Simulation summary

Q: What does r2SCAN+U give for YCoW2O8 [P2]?
A: The d_NN(W–O) is 1.80 angstrom, the d_NN(Co–O) is 2.01 angstrom and the d_NN(Y–O) is 2.17 angstrom.

Q: What does r2SCAN meta-GGA give for Ta3Sb [Pm-3n]?
A: The ω_max is 227 1/cm, the average phonon frequency is 142 1/cm, the Debye temperature θ_D from the average phonon frequency is 273 K, the width of the widest forbidden frequency range between phonon bands is 0 1/cm, the energy of zero-point lattice vibrations is 26.4 meV/atom and the heat capacity per unit mass at constant volume and 298 K is 0.144 J g⁻¹ K⁻¹.

Q: What does r2SCAN+U give for ε-iron oxyhydroxide [Pmn21] (calculated at 600 K)?
A: The phonon frequency at 50% of cumulative κ_lat (grain size 100 nm) is 127 1/cm and the phonon frequency at 90% of cumulative κ_lat (grain size 100 nm) is 309 1/cm.

Task: estimate the r2SCAN with spin–orbit coupling result for electrons in zircon-type ScAsO4 [I41/amd].
Answer: absolute Seebeck coefficient S(T = 300 K) at doping level N = 1e+18 cm⁻³ -423 uV/K, absolute Seebeck coefficient S(T = 300 K) at doping level N = 1e+19 cm⁻³ -231 uV/K, absolute Seebeck coefficient S(T = 300 K) at doping level N = 1e+20 cm⁻³ -84 uV/K and absolute Seebeck coefficient S(T = 300 K) at doping level N = 1e+21 cm⁻³ -43 uV/K